Task: estimate the r²SCAN+rVV10 result for the reaction Ge-S + H2S → Ge-SH + H-S of one molecule with one Ge-S bond in vitreous GeS2 (at one 2.15 Å bond picked for a low transition state, with the attacked Ge bonded to 3 S, and the leaving S to 2 Ge at an angle of 105° to the bond, with the molecule beside it, before it reacts) (remark: a learned potential made the glass).
Answer: distance of the departing sulfur atom from the attacked germanium atom 2.20 Å, distance of the molecule's sulfur atom from the attacked germanium atom 2.43 Å, distance between the attacking molecule's sulfur and the transferring hydrogen 1.35 Å and leaving S–transferred H separation 4.52 Å